| formula | symmetry | functional | remark | result |
|---|---|---|---|---|
| vanadium(V) chloride (VCl<sub>5</sub>) | P-1 | rev-vdW-DF2 | has imaginary modes | nearest-neighbour Cl-Cl distance 3.127 Å; shortest Cl-V interatomic distance 2.158 Å |
| WOCl3 | P42/mnm | rev-vdW-DF2 | has imaginary modes | nearest-neighbour Cl-Cl distance 3.179 Å; shortest Cl-O interatomic distance 3.023 Å; shortest Cl-W interatomic distance 2.315 Å; nearest-neighbour O-O distance 2.751 Å; shortest O-W interatomic distance 1.887 Å; nearest-neighbour W-W distance 2.994 Å |
| niobium(V) chloride (NbCl<sub>5</sub>) | C2/m | rev-vdW-DF2 | has imaginary modes | nearest-neighbour Cl-Cl distance 3.259 Å; shortest Cl-Nb interatomic distance 2.276 Å |
| MoCl4 | P-31m | rev-vdW-DF2 | has imaginary modes; open d shells are described poorly without a U | nearest-neighbour Cl-Cl distance 3.049 Å; shortest Cl-Mo interatomic distance 2.287 Å; nearest-neighbour Mo-Mo distance 3.201 Å |
| Ti<sub>7</sub>Cl<sub>16</sub> | Pnnm | rev-vdW-DF2 | open d shells are described poorly without a U | nearest-neighbour Cl-Cl distance 3.280 Å; shortest Cl-Ti interatomic distance 2.343 Å; nearest-neighbour Ti-Ti distance 2.792 Å |
| molybdenum oxide tetrachloride (MoOCl<sub>4</sub>) | P-1 | rev-vdW-DF2 | has imaginary modes | nearest-neighbour Cl-Cl distance 3.196 Å; shortest Cl-Mo interatomic distance 2.283 Å; shortest Cl-O interatomic distance 3.072 Å; shortest Mo-O interatomic distance 1.667 Å; nearest-neighbour O-O distance 3.277 Å |
| tantalum(V) chloride (TaCl<sub>5</sub>) | C2/m | rev-vdW-DF2 | has imaginary modes | nearest-neighbour Cl-Cl distance 3.252 Å; shortest Cl-Ta interatomic distance 2.273 Å |